Calculated properties

Formula & Space group & Theory & Result & lab value \\
\hline
B-ditantalum pentoxide & - & r2SCAN+rVV10 & rigidity modulus 79 GPa; Young's modulus E 199 GPa & Ta2O5 (phase not stated): shear modulus = 58 GPa (effective C44 of textured sputtered film, surface acoustic waves), Young's modulus = 119 GPa (film, e-beam deposited on Co-Cr substrate) \\
tetragonal CdPbGeS$_{4}$ & I$\bar{4}$, tetragonal & HSE06 with spin-orbit coupling & E$_{g}$,dir − E$_{g}$ (HSE06+SOC) 0.19 eV; HSE06 band gap reduction due to spin-orbit coupling 0.90 eV & - \\
hexagonal Sc$_{18}$NaS$_{21}$ & P$\bar{6}$2m, hexagonal & r2SCAN+rVV10 & area-averaged γ of the equilibrium crystal shape (ECS) 0.56 J/m2; largest {hkl} Wulff area fraction 64 %; flatness of the Wulff polyhedron 3.34; elongation of the Wulff shape 1; particle sphericity from the Wulff construction 0.70; 5 nm particle formation energy -1.990 eV/atom & - \\
AgGa5S8 & P-4 & r2SCAN+rVV10 & V/N 21.0 Å^3/atom & - \\